Calculated properties

The reaction HfCp(NMe2)3 → C11H22HfN3* + H* (by C-H scission, on the surface's metal atoms; HfCp(NMe2)3 = (cyclopentadienyl)tris(dimethylamido)hafnium) on bare TaN(100) (cubic, distorted) (lateral cell area: 1.54 nm²) was studied in r2SCAN+rVV10 (remark: a structure isn't fully relaxed; the ideal slab's distortion is peculiar to this cell), where its Bader charge of the reacting Ta atom at the transition state equals 1.87 e, its Bader charge of the reacting C atom at the transition state equals 0.12 e and its Bader charge of the reacting H atom at the transition state equals -0.21 e.